DFT results

ordered EuRhAl₄Si₁.₅Ge₀.₅ (I4mm, No. 107)
functional: r2SCAN
remark: doubtful: it includes the strain energy of another functional's geometry
energy of mixing from EuRhAl4Si2 and EuRhAl4Ge2 in the P4/mmm structure: 0.768 meV/atom